We ran r²SCAN on Ru$_4$PtNi (Cmmm, No. 65) (remark: without LO-TO splitting) and found that its top optical phonon is 254 cm⁻¹.

When Sc$_3$Al$_2$AgSe$_8$ (R3m, No. 160) is calculated with HSE (remark: without LO-TO splitting), the top optical phonon is 339 cm⁻¹.

When SrPbF6 (R-3) is calculated with QSGW, the calculated smallest direct gap is 8.232 eV.

When MnSb$_2$ (I4/mcm, No. 140) is calculated with r²SCAN, the density is 7.505 g/cm³, the mean distance to the nearest neighbour is 2.928 Å, the lattice constant a is 6.731 Å, the lattice constant c is 5.829 Å and the mean distance from the Mn site to its 10 nearest neighbours is 2.931 Å.